First-principles data

Within DFT (LDA), a (001) slab of α-cristobalite SiO2 (space group P4_12_12) (8.6 Å thick layer) is found to have an E_vac − E_VBM of 8.14 eV. Experimentally, SiO2 (amorphous) has an ionisation energy of 9.4 eV.

Within DFT (PBEsol), the (100) surface of MgHgZnTe3 (space group Imm2) (8.9 Å film) is found to have an E_vac − E_VBM of 5.25 eV.

A freestanding sheet of InGa5S6 was studied in SCAN (remark: doubtful), where its E_vac − E_VBM equals 6.61 eV.

A freestanding sheet of SnPtS2Se2 (space group Pm) (2-layer) was studied in PBE+D3(BJ) (remark: doubtful), where its E_vac − E_VBM equals 5.92 eV.